Simulation summary

A (0001) slab of hexagonal SnFe$_3$ in P6$_3$/mmc (4.3 Å film) was studied in DFT (PBEsol), where its surface energy per unit area equals 1.62 J/m².

A (010) slab of orthorhombic TiSi in Cmmm (12.4 Å film) was studied in DFT (PBEsol), where its surface energy per unit area equals 1.37 J/m².

Within MACE-MPA-0 (machine-learned potential), a (100) slab of orthorhombic CoB in Pnma (12.7 Å film) is found to have a surface energy per unit area of 2.61 J/m².

Within DFT (PBEsol), a (11$\bar{2}$0) slab of L11 CuPt (5.4 Å film) is found to have a surface energy per unit area of 2.23 J/m².

Within DFT (PBEsol), a (11$\bar{2}$0) slab of rhombohedral CdPbTe$_2$ in R$\bar{3}$m (8.8 Å film) is found to have a surface energy per unit area of 0.29 J/m².

Within DFT (PBE), a (11$\bar{2}$0) slab of hexagonal Co$_3$Ge$_2$ in P$\bar{6}$m2 (5.9 Å film) is found to have a surface energy per unit area of 1.41 J/m².

Within DFT (PBEsol), a (110) slab of cubic Al$_2$CoRu in Fm$\bar{3}$m (4.1 Å film) is found to have a surface energy per unit area of 2.57 J/m².

Within DFT (r2SCAN), a (11$\bar{2}$0) slab of rhombohedral Ca$_2$N in R$\bar{3}$m (9.0 Å film) is found to have a surface energy per unit area of 0.95 J/m².

The (100) surface of Pd2GaSb in Pmn21 (5.6 Å film) was studied in MACE-MPA-0 (machine-learned potential), where its surface energy per unit area equals 0.89 J/m².

The (11-20) surface of AlGaN2 in P3m1 (4.7 Å film) was studied in DFT (PBE) (remark: doubtful: it includes the strain energy of another functional's geometry), where its surface energy per unit area equals 2.08 J/m².

A (11$\bar{2}$0) slab of hexagonal CuIr in P$\bar{6}$m2 (5.3 Å film) was studied in DFT (LDA) (remark: doubtful: it includes the strain energy of another functional's geometry), where its surface energy per unit area equals 2.93 J/m².

Within PET-OMat-S+D3(BJ) (machine-learned potential), a (11$\bar{2}$0) slab of trigonal AlIn$_3$P$_4$ in P3m1 (4.1 Å film) is found to have a surface energy per unit area of 0.70 J/m².